Calculated properties

Calculations on the etch step (*Si)(*SiH)2Si• + IF5(g) → (*Si)(*SiH)2SiF + IF4(g) (the dangling bond taking F from IF5) on (110) surface of silicon with every outermost atom terminated by a single hydrogen atom (in-plane cell area of 1.25 nm²) with r2SCAN+rVV10 yield a dipole change Δμ per cell along the outward surface normal (TS minus starting surface) of 0.11 e Å, a Hirshfeld charge at the saddle point on the Si atom taking part in the reaction of 0.06 e, a Hirshfeld charge at the saddle point on the I atom taking part in the reaction of 0.91 e, a Hirshfeld charge at the saddle point on the F atom taking part in the reaction of -0.15 e and an outward surface dipole change per cell from before to after the step, with any gas-phase product removed of -0.09 e Å. Calculations on the reaction NH2* + H* → NH3(g) (recombinative desorption) at two neighbouring top atoms (Ga-NH2 and Ga-H) on Al0.5Ga0.5N(0001) otherwise covered with H (3/4 of top-layer atoms capped by H, 1.02 nm² supercell) with r2SCAN+rVV10 (remark: one random arrangement of the alloy; the surface rearranged as it relaxed) yield an outward dipole change Δμ per cell (TS − initial surface) of -0.01 e Å and an outward dipole moment change Δμ per cell after the reaction step, relative to the surface before it, excluding any gas-phase product of -0.29 e Å. Calculations on the etch step (*O)2SiF2 + HF(g) + HF(g) → (*O)SiF3 + *OH + HF(g) (HF breaking the Si-O back bond, with a second HF as the proton's relay; once the site has reacted with 2 HF) on α-quartz SiO2(0001), fully dehydroxylated, Si–O–Si bridged (in-plane cell area of 1.44 nm²) with r2SCAN+rVV10 yield a dipole change Δμ per cell along the outward surface normal (TS minus starting surface) of -0.03 e Å and an outward surface dipole change per cell from before to after the step, with any gas-phase product removed of 0.10 e Å. Calculations on the etch step (*N)SiF3 + FNO(g) → *N(NO) + SiF4(g) (FNO breaking the last Si-N back bond; once the site has reacted with 2 HF) on NH2/NH-terminated β-Si3N4(0001) (6.0 NH2/nm², 6.0 NH/nm²) (in-plane cell area of 1.50 nm²) with r2SCAN+rVV10 yield an outward surface dipole change per cell from before to after the step, with any gas-phase product removed of 0.00 e Å.